We ran DFT-r2SCAN on an O atom (bonded to 1 In and 3 Zn; 3.74 Å from the defect) at interstitial H (charge -1; as H on metal; nearest metals In at 1.8 Å, Ga at 2.3 Å, Ga at 2.7 Å, Zn at 2.8 Å and Zn at 3.0 Å) in a-InGaZnO (In:Ga:Zn = 4:2:3) (remark: such values missed their lab check; a learned potential made the glass; usually not the lowest form at this charge) and found that its quadrupole coupling C_Q of ¹⁷O is 1.97 MHz and its field-gradient asymmetry η is 0.78.

We ran ωB97M-V//ωB97X-D3(BJ) on anion dissociation (SiOCl⁻ → SiCl⁻ + O, gas phase) (remark: not checked against measurements) and found that its dissociation energy at 0 K is 7.66 eV.